Calculated properties

Task: estimate the HSE result for InNaRbKF$_6$ in F-43m, cubic (remark: without LO-TO splitting).
Answer: highest Γ-point phonon frequency 517 cm^-1

Q: What does LDA (VWN) give for Rb$_4$HCl$_2$Br in P2/m, monoclinic (+0.5% uniaxial strain along [100])?
A: The calculated band gap E$_g$ is 3.08 eV.